{"formula": "hexagonal Ba₃La", "sg": "P6̄m2, No. 187", "xc": "r²SCAN", "EFG tensor eigenvalue Vzz for La [×10²¹ V/m²]": 2.70, "asymmetry parameter of the electric field gradient at La": 0.00, "abs(CQ) for La [MHz]": 13.5, "highest nuclear quadrupole resonance frequency of lanthanum [MHz]": 2.88}
{"formula": "MnGeOS", "sg": "Pbca", "xc": "r²SCAN", "EFG tensor eigenvalue Vzz for S [×10²¹ V/m²]": 7.25, "asymmetry parameter of the electric field gradient at S": 0.44, "abs(CQ) for S [MHz]": 12.2, "highest nuclear quadrupole resonance frequency of sulfur [MHz]": 6.28}
{"formula": "cubic AgSeF₆", "sg": "Fm3̄m, No. 225", "xc": "r²SCAN", "EFG tensor eigenvalue Vzz for Ag [×10²¹ V/m²]": 0.00, "EFG tensor eigenvalue Vzz for Se [×10²¹ V/m²]": 0.00, "EFG tensor eigenvalue Vzz for F [×10²¹ V/m²]": 22.1, "asymmetry parameter of the electric field gradient at F": 0.00}
{"formula": "rhombohedral BaV(SO₄)₂", "sg": "R3̄, No. 148", "xc": "r2SCAN+U", "EFG tensor eigenvalue Vzz for Ba [×10²¹ V/m²]": 5.81, "asymmetry parameter of the electric field gradient at Ba": 0.00, "abs(CQ) for Ba [MHz]": 33.1, "highest nuclear quadrupole resonance frequency of barium [MHz]": 16.6, "EFG tensor eigenvalue Vzz for V [×10²¹ V/m²]": -0.60, "asymmetry parameter of the electric field gradient at V": 0.00}